WRhPt(100) surface (No. 44), slab thickness = 4.1 Å / HSE06 (remark: doubtful: it includes the strain energy of another functional's geometry) / surface formation energy 2.8 J/m²
Ti₃Nb(010) surface (No. 38), slab thickness = 9.5 Å / r2SCAN / surface formation energy 1.9 J/m²
MoAl (P4/nmm), (100) surface, 9.6 Å film / SOGGA / surface formation energy 2.9 J/m²
PaCl₄(001) surface (No. 141), slab thickness = 5.6 Å / MACE-MPA-0 (machine-learned potential) / surface formation energy 0.1 J/m²